First-principles data

compound & symmetry & system & functional & remark & result \\
\hline
Ca2NiAu3Ga4 & P-4m2, No. 115 & (100) biaxial strain, ε = +2.4% & DFT-HSE06 & - & average DOS within approximately ±0.2 eV of the Fermi level 0.376 states/eV per atom; average in-plane stress (tensile positive) 2.455 GPa \\
TiNbSn2As2 & P4mm, No. 99 & - & DFT-r2SCAN & - & average DOS within approximately ±0.2 eV of the Fermi level 0.296 states/eV per atom \\
MnFe2Al3 & Cmmm, No. 65 & at 4 GPa & DFT (LDA) & - & average DOS within approximately ±0.2 eV of the Fermi level 1.005 states/eV per atom; spin polarization ratio near the Fermi energy -57.23 %; largest single-site spin moment (m_max) 1.962 μB \\
Ti3Sn2N5 & C2/m, No. 12 & - & DFT-HSE06 & - & average DOS within approximately ±0.2 eV of the Fermi level 0.324 states/eV per atom \\
Ti3VN4 & Cmmm, No. 65 & (001) biaxial strain, ε = -0.75% & rMS-RPBEl & - & average DOS within approximately ±0.2 eV of the Fermi level 0.471 states/eV per atom; ΔE vs. the undeformed cell 2.260 meV per atom; average in-plane stress (tensile positive) -4.671 GPa \\
Sr2Zn4Ga3Sn & P-4m2, No. 115 & - & DFT (LDA) & - & average DOS within approximately ±0.2 eV of the Fermi level 0.359 states/eV per atom \\
HgCu8 & I4/mmm & - & WC & - & average DOS within approximately ±0.2 eV of the Fermi level 0.292 states/eV per atom \\
CaMgZnSi2 & I-4m2 & - & SCAN & - & average DOS within approximately ±0.2 eV of the Fermi level 0.252 states/eV per atom \\
Ag7Al3 & C2/m & +2.25% shear strain between [001] and [010] & DFT-PBEsol & doubtful & average DOS within approximately ±0.2 eV of the Fermi level 0.238 states/eV per atom \\
La3ZrIr2Rh2 & P4mm, No. 99 & - & DFT-r2SCAN & - & average DOS within approximately ±0.2 eV of the Fermi level 0.559 states/eV per atom \\
Mn2IrCo2PdGa2 & P-4m2, No. 115 & at 4 GPa & LAK & - & average DOS within approximately ±0.2 eV of the Fermi level 0.319 states/eV per atom; spin polarization ratio near the Fermi energy 8.14 %; largest single-site spin moment (m_max) 3.592 μB \\
bcc Pb & - & - & DFT-PBEsol & - & average DOS within approximately ±0.2 eV of the Fermi level 0.571 states/eV per atom; average Fermi velocity 13.56 10⁵ m/s \\